BaSrZr2O6 [I-42m]; DFT-PBEsol; volume per atom: 14.2 Å^3/atom
Sn$_2$Ge$_3$CSi$_4$ [No. 8]; DFT-PBEsol; volume per atom: 21.0 Å^3/atom